{"compound": "Sc1 Si1 Zr2", "space_group": "I-4m2", "method": "DFT-PBEsol", "remark": "without LO-TO splitting", "highest optical phonon frequency at Γ [cm⁻¹]": 259}
{"compound": "Hf1 O8 Zr3", "space_group": "I-42m", "method": "PET-MAD-S 1.6 (machine-learned potential)", "volume per atom [Å^3/atom]": 11.3}
{"compound": "MgAg2ZrSe4", "space_group": "I-42m", "method": "CAM-B3LYP", "volume per atom [Å^3/atom]": 28.1}
{"compound": "In5As3SO2", "space_group": "Pmm2", "system": "+1.6% uniaxial strain along [100]", "method": "DFT-PBEsol", "strain energy per atom [meV/atom]": 1.444, "uniaxial stress (tension positive) [GPa]": 1.107}